crystal	space group	case	theory	remark	¹¹⁹Sn isotropic hyperfine parameter [MHz]	anisotropic part (A∥ − a)/2 of the ¹¹⁹Sn hyperfine interaction [MHz]
rutile O<sub>2</sub>Sn	-	zinc incorporated on the tin sublattice adjacent to nitrogen incorporated on the oxygen sublattice (Zn<sub>Sn</sub>–N<sub>O</sub>), charge +2, spin 1/2, about C1 symmetry, nucleus: Sn with 6 O at 2.03 to 2.30 Å, 3.34 Å from the atom with the most spin	PBEsol on HSE06 geometries	the isotropic part lacks core polarization	-128	-3.77
wurtzite GaN	P63mc	Sn on Ga's site next to interstitial F, charge +1, spin 1/2, about C1 symmetry, nucleus: Sn with 4 N at 2.05 to 2.07 Å and 1 F at 2.23 Å, part of the defect, 4.08 Å from the atom with the most spin	PBEsol on HSE06 geometries	the isotropic part lacks core polarization	10.8	-1.43